Relaxed structures from a DFT study of the ligand transfer F* + SiHCl(CH3)2 → Cl* + SiHF(CH3)2, which hands Cl to a top In atom (originally bonded to 6 F) on InF3(01-12)

They can include metastable forms and reference structures, such as a clean host or a free molecule. Learned potentials proposed many of the starting structures, and made any amorphous part.

A slab (C2ClF72H7In24Si), relaxed in r2SCAN+rVV10 with the first 24 atoms held:
107
Lattice="11.4597 0 0 5.7299 10.2496 0 0 0 27.5" pbc="T T F"
F 4.925 1.24 6.003
F 10.655 1.24 6.003
F 7.801 6.435 6
F 13.531 6.436 6
F 10.554 8.828 6.565
F 16.284 8.828 6.565
F 7.689 9.105 6.56
F 13.419 9.105 6.56
F 5.389 3.709 6.727
F 11.118 3.709 6.727
F 2.524 3.971 6.723
F 8.254 3.971 6.723
In 0.406 0.037 7.272
In 6.136 0.037 7.272
F 1.966 1.437 7.312
F 7.696 1.437 7.312
In 3.796 2.465 7.317
In 9.526 2.465 7.317
In 6.662 5.218 7.319
In 12.392 5.218 7.319
F 4.825 6.239 7.313
F 10.555 6.239 7.314
In 9 7.645 7.278
In 14.73 7.645 7.277
F 4.725 0.993 8.482
F 10.455 0.981 8.478
F 7.561 6.716 8.464
F 13.287 6.72 8.462
F 9.621 8.379 9.124
F 15.357 8.372 9.126
F 6.768 9.583 9.132
F 12.502 9.578 9.116
F 9.441 3.285 9.229
F 3.715 3.351 9.194
F 6.604 4.306 9.186
F 12.369 4.294 9.178
F 5.835 6.774 10.518
F 11.572 6.772 10.499
F 2.987 0.888 10.59
F 8.773 5.925 10.626
F 14.532 5.905 10.603
F 8.756 0.861 10.683
F 5.953 1.769 10.686
F 11.67 1.753 10.753
In 4.083 2.569 11.091
In 6.927 5.111 11.089
In 12.678 5.114 11.078
In 9.798 7.651 11.082
In 15.512 7.655 11.093
In 6.939 10.232 11.114
In 12.66 10.239 11.086
In 9.82 2.57 11.183
F 10.818 4.341 11.529
F 7.961 8.486 11.539
F 13.641 8.454 11.462
F 5.09 4.296 11.597
F 16.61 9.334 11.601
F 10.855 9.361 11.578
F 2.311 3.461 11.703
F 8.032 3.468 11.684
F 4.275 1.777 13.017
F 7.215 5.906 13.003
F 13.014 5.942 12.974
F 4.432 6.864 12.996
F 10.178 6.906 12.999
F 1.4 0.629 13.099
F 7.07 0.631 13.062
F 9.972 1.936 13.174
F 6.374 3.45 13.729
F 14.861 9.189 13.687
F 11.905 3.578 13.755
F 9.156 9.225 13.879
F 3.45 4.068 14.659
In 4.872 2.544 14.846
In 13.023 4.987 14.814
F 11.996 8.66 14.846
In 7.18 5 14.868
In 4.349 7.746 14.873
In 10.133 7.695 14.914
F 6.18 8.754 14.874
In 13.45 10.15 14.887
F 9.037 4.044 15.022
In 7.687 10.208 14.98
In 10.585 2.64 15.094
F 8.428 6.557 15.397
F 11.337 6.124 15.47
F 5.607 6.233 15.517
F 14.221 6.521 15.491
F 6.081 1.014 15.598
F 8.92 1.416 15.554
F 3.196 1.547 15.557
F 11.806 1.062 15.681
F 6.046 3.732 16.178
F 12.147 3.727 16.203
F 14.706 9 16.185
Cl 9.062 9.032 16.797
F 10.092 2.797 17.372
H 7.137 1.828 17.689
H 9.038 5.4 17.742
H 7.382 4.747 17.813
C 8.347 4.787 18.325
H 8.27 0.755 18.537
C 7.783 1.733 18.564
Si 9.034 3.087 18.592
H 8.183 5.295 19.278
H 7.153 1.774 19.456
H 9.892 3.03 19.798

A slab (C2ClF72H7In24Si), relaxed in r2SCAN+rVV10 with the first 24 atoms held:
107
Lattice="11.4597 0 0 5.7299 10.2496 0 0 0 27.5" pbc="T T F"
F 4.925 1.24 6.003
F 10.655 1.24 6.003
F 7.801 6.435 6
F 13.531 6.436 6
F 10.554 8.828 6.565
F 16.284 8.828 6.565
F 7.689 9.105 6.56
F 13.419 9.105 6.56
F 5.389 3.709 6.727
F 11.118 3.709 6.727
F 2.524 3.971 6.723
F 8.254 3.971 6.723
In 0.406 0.037 7.272
In 6.136 0.037 7.272
F 1.966 1.437 7.312
F 7.696 1.437 7.312
In 3.796 2.465 7.317
In 9.526 2.465 7.317
In 6.662 5.218 7.319
In 12.392 5.218 7.319
F 4.825 6.239 7.313
F 10.555 6.239 7.314
In 9 7.645 7.278
In 14.73 7.645 7.277
F 4.735 1.009 8.487
F 10.462 0.996 8.483
F 7.562 6.716 8.463
F 13.285 6.722 8.462
F 9.62 8.374 9.128
F 15.365 8.377 9.118
F 6.755 9.571 9.129
F 12.486 9.61 9.145
F 9.443 3.326 9.206
F 3.706 3.352 9.187
F 6.623 4.296 9.182
F 12.344 4.296 9.181
F 11.562 6.749 10.509
F 5.847 6.765 10.506
F 2.986 0.864 10.584
F 8.741 0.853 10.635
F 8.781 5.911 10.624
F 14.513 5.898 10.605
F 5.961 1.746 10.743
F 11.677 1.745 10.729
In 4.084 2.55 11.074
In 9.815 2.553 11.116
In 6.932 5.097 11.092
In 12.668 5.095 11.089
In 9.795 7.644 11.088
In 15.52 7.637 11.072
In 6.933 10.219 11.111
In 12.676 10.221 11.154
F 5.076 4.3 11.541
F 13.655 8.427 11.467
F 7.955 8.475 11.539
F 10.821 4.294 11.582
F 10.86 9.34 11.606
F 16.6 9.324 11.607
F 2.311 3.442 11.672
F 8.046 3.454 11.685
F 4.221 1.805 13.019
F 7.248 5.906 12.996
F 12.958 5.886 13.004
F 4.438 6.836 12.967
F 10.167 6.885 13.006
F 1.385 0.623 13.091
F 7.154 0.56 13.137
F 9.969 1.825 13.08
F 12.037 3.448 13.741
F 6.297 3.502 13.677
F 14.816 9.164 13.766
F 9.163 9.215 13.867
In 4.84 2.573 14.842
F 3.376 4.057 14.785
In 7.208 4.964 14.849
In 4.382 7.703 14.844
F 6.231 8.706 14.809
In 10.579 2.539 14.93
F 9.058 3.97 14.898
In 12.95 4.956 14.861
In 10.128 7.689 14.913
F 12.003 8.618 14.871
In 7.693 10.192 14.965
In 13.45 10.108 15.063
F 8.467 6.49 15.429
F 6.028 1.035 15.474
F 11.329 6.128 15.509
F 5.619 6.189 15.488
F 14.19 6.506 15.452
F 3.173 1.536 15.561
F 11.799 1.024 15.67
F 8.989 1.395 15.664
F 6.091 3.713 16.155
F 11.85 3.705 16.201
F 14.896 8.928 16.238
Cl 9.066 9.016 16.796
F 12.794 9.933 17.317
H 13.605 6.997 17.656
H 11.873 7.075 18.011
C 12.868 7.322 18.39
Si 13.038 9.127 18.727
H 14.402 9.498 19.162
H 13.022 6.752 19.31
H 10.746 9.562 19.492
C 11.744 9.787 19.872
H 6.099 0.62 19.985
H 11.839 9.337 20.862
